{"formula": "Mo4TcAs4", "sg": "I4/m, #87", "xc": "r2SCAN+rVV10", "B_0 [GPa]": 164}
{"formula": "Pt3Ag", "sg": "R-3m, #166", "xc": "DFT (r2SCAN)", "B_0 [GPa]": 218}
{"formula": "K2TiN2", "sg": "Ibam, #72", "xc": "DFT (r2SCAN)", "B_0 [GPa]": 52}
{"formula": "ordered SnTe0.5Se0.5", "sg": "R3m, #160", "xc": "r2SCAN+rVV10", "B_0 [GPa]": 39}